Calculated properties

hexagonal WMoO2S2 in P-6m2, no. 187
functional: r2SCAN+rVV10
density of states within about 0.2 eV of the Fermi energy: 0.110 states/eV per atom

hexagonal AgCo in P-6m2, no. 187
functional: PBEsol
density of states within about 0.2 eV of the Fermi energy: 1.167 states/eV per atom
average Fermi velocity: 3.000 10⁵ m/s
spin polarization around the Fermi energy: -73.59 %
largest atomic spin magnetic moment: 1.713 μB

Heusler TiCo2Sn in Fm-3m, no. 225, +2% strain applied along the [110] axis
functional: PBE
remark: doubtful
density of states within about 0.2 eV of the Fermi energy: 0.314 states/eV per atom
spin polarization around the Fermi energy: 68.93 %

tetragonal Ta2S5 in I4/mmm, no. 139
functional: WC
density of states within about 0.2 eV of the Fermi energy: 0.428 states/eV per atom

trigonal PbSi2Ge3 in P3m1, no. 156
functional: PBE
density of states within about 0.2 eV of the Fermi energy: 0.147 states/eV per atom

calcite-type FeCO3
functional: PBEsol
density of states within about 0.2 eV of the Fermi energy: 0.900 states/eV per atom
spin polarization around the Fermi energy: -100 %
largest atomic spin magnetic moment: 3.587 μB
experiment: ordered moment = 5 μB (calcite type, for Fe, neutron diffraction)

fcc Ir in Fm-3m, no. 225
functional: MS2
density of states within about 0.2 eV of the Fermi energy: 0.864 states/eV per atom
average Fermi velocity: 8.172 10⁵ m/s

hexagonal HfMoS4 in P-6m2, no. 187
functional: LDA
remark: doubtful
density of states within about 0.2 eV of the Fermi energy: 0.147 states/eV per atom

hexagonal Mn3Sn in P6_3/mmc, no. 194, +1% equibiaxial strain in (0001), other strain components zero
functional: PBEsol
remark: doubtful
density of states within about 0.2 eV of the Fermi energy: 0.963 states/eV per atom
spin polarization around the Fermi energy: 11.44 %

tetragonal La2TiRuO6 in P4/mmm, no. 123
functional: r2SCAN+rVV10
density of states within about 0.2 eV of the Fermi energy: 0.225 states/eV per atom

cubic TiPdAgAl in F-43m, no. 216
functional: PBEsol
density of states within about 0.2 eV of the Fermi energy: 0.539 states/eV per atom
average Fermi velocity: 2.411 10⁵ m/s

tetragonal Ba2TiVO6 in P4/mmm, no. 123, +3% strain applied along the [001] axis
functional: PBEsol
density of states within about 0.2 eV of the Fermi energy: 0.223 states/eV per atom
spin polarization around the Fermi energy: 45.94 %
largest atomic spin magnetic moment: 0.665 μB
energy difference ΔE with respect to the unstrained lattice: 6.878 meV/atom
uniaxial tensile stress (negative in compression): 6.126 GPa